| Compound | Space group | System | Functional | Remark | Surface energy [J/m²] |
|---|---|---|---|---|---|
| ZnPtSr2 | No. 11 | (100) slab, slab thickness = 5.8 Å | DFT-HSE06 | doubtful: it includes the strain energy of another functional's geometry | 0.50 |
| Y2Hf2N3 | C2/m | (010) surface, 8.4 Å film | DFT-HSE06 | doubtful: it includes the strain energy of another functional's geometry | 1.90 |
| BiSnCu2Au2 | No. 107 | (100) slab, slab thickness = 8.4 Å | DFT-r2SCAN | - | 0.79 |
| InIr2Nb2 | No. 127 | (100) slab, slab thickness = 3.8 Å | DFT-r2SCAN | - | 2.09 |
| MnPd4Al5 | P4/mmm | (110) surface, 8.5 Å film | SevenNet-0 (machine-learned potential) | - | 1.18 |
| LaTeSe2O | No. 129 | (100) slab, slab thickness = 8.2 Å | BEEF-vdW | doubtful: it includes the strain energy of another functional's geometry | 0.59 |
| Mn3Ge | No. 194 | (10-11) slab, slab thickness = 15.0 Å | DFT-r2SCAN | doubtful | 1.43 |
| InBa2O3F | No. 129 | (100) slab, slab thickness = 8.3 Å | DFT-r2SCAN | - | 0.78 |
| Ti3Cu2Ga | P4/mmm | (110) surface, 7.9 Å film | vdW-DF3-opt1 | doubtful: it includes the strain energy of another functional's geometry | 1.95 |
| Ga2CuTe4 | No. 121 | (101) slab, slab thickness = 5.2 Å | r2SCAN+D4+SOC | doubtful: it includes the strain energy of another functional's geometry | 0.51 |
| MgCdZn3Te5 | Cm | (010) surface, 4.4 Å film | WC | doubtful: it includes the strain energy of another functional's geometry | 0.30 |
| TaNaN2 | No. 122 | (110) slab, slab thickness = 3.8 Å | DFT-PBEsol | - | 1.90 |
| SnZn2SiAs4 | No. 121 | (100) slab, slab thickness = 14.2 Å | DFT-HSE06 | - | 0.80 |
| HfGe | No. 225 | (001) slab, slab thickness = 16.1 Å | PET-MAD-S 1.6 (machine-learned potential) | - | 1.00 |
| GaIr4Sc5 | No. 123 | (110) slab, slab thickness = 9.1 Å | SG4 | doubtful: it includes the strain energy of another functional's geometry | 1.83 |
| Sn6Co4Y | No. 121 | (100) slab, slab thickness = 9.9 Å | PET-OMat-S (machine-learned potential) | - | 1.19 |
| Ag2NaCl3 | No. 139 | (100) slab, slab thickness = 7.8 Å | MACE-MPA-0 (machine-learned potential) | - | 0.28 |
| In2Ti4Hf2C | No. 139 | (101) slab, slab thickness = 4.9 Å | vdW-DF3-opt2 | doubtful: it includes the strain energy of another functional's geometry | 1.77 |
| BiRuPb2O6 | No. 14 | (001) slab, slab thickness = 12.5 Å | r2SCAN+rVV10 | not the ground state; doubtful: it includes the strain energy of another functional's geometry | 0.77 |
| ZnCd2S2Te | No. 156 | (11-20) slab, slab thickness = 4.1 Å | vdW-DF2 | doubtful: it includes the strain energy of another functional's geometry | 0.19 |
| BaCF | C2/m | (010) surface, 4.3 Å film | DFT-PBEsol | - | 0.47 |
| RhZrMg2 | No. 99 | (110) slab, slab thickness = 9.2 Å | PET-MAD-S 1.6 (machine-learned potential) | - | 1.27 |
| TiSiNbGe3 | No. 5 | (100) slab, slab thickness = 8.6 Å | mBEEF | doubtful: it includes the strain energy of another functional's geometry | 1.59 |
| Ti2CrIr | Fm-3m | (110) surface, 4.3 Å film | PET-OMat-S (machine-learned potential) | - | 2.15 |
| zirconium(IV) sulfide (ZrS2) | No. 11 | (100) slab, slab thickness = 9.6 Å | HISS | doubtful: it includes the strain energy of another functional's geometry | 0.22 |
| AuNiPd2 | No. 166 | (11-20) slab, slab thickness = 9.6 Å | HISS | doubtful: it includes the strain energy of another functional's geometry | 1.50 |
| SnAu3Mg2Sr3 | No. 38 | (010) slab, slab thickness = 13.5 Å | HSE03 | doubtful: it includes the strain energy of another functional's geometry | 0.77 |
| ordered Mg0.2Cd0.8O | No. 87 | (001) slab, slab thickness = 6.9 Å | HSE12 | doubtful: it includes the strain energy of another functional's geometry | 0.67 |
| InNaSe2 | No. 166 | (11-20) slab, slab thickness = 9.9 Å | DFT-PBEsol | - | 0.45 |
| GaAlAs2 | P-3m1 | (11-20) surface, 9.4 Å film | DFT-PBEsol | doubtful: the cell's symmetry or starting geometry may have kept it from a lower structure | 0.70 |
| TiPSe | No. 71 | (001) slab, slab thickness = 12.0 Å | PET-OMAD-S (machine-learned potential) | - | 1.32 |
| Al2In3N2P3 | No. 44 | (100) slab, slab thickness = 7.5 Å | DFT-HSE06 | - | 0.77 |